Computed values

r2SCAN predicts that orthorhombic SrZrO₃ (space group Pnma) has a percent change of axes for 1 percent of volume (a) of 0.34, a percent change of axes for 1 percent of volume (b) of 0.34 and a percent change of axes for 1 percent of volume (c) of 0.32.